{"formula": "a-Al2O3 with an OH site density of 7.2 sites/nm²", "case": "reaction MoOF4 → MoOF3* + F* at a full inhibitor layer of bis(dimethylamino)dimethylsilane (bound by SiMe2(NMe2)2 + H* → SiC4H12N* + C2H7N; 1.8 per nm²), A = 1.11 nm² per cell", "xc": "r²SCAN+rVV10", "remark": "one patch of a glass that a learned potential made; the slab has a lower form", "transition-state Bader charge of the reacting Al atom [e]": 2.58, "transition-state Bader charge of the reacting O atom [e]": -1.29, "transition-state Bader charge of the reacting Mo atom [e]": 2.98, "transition-state Bader charge of the reacting F atom [e]": -0.69}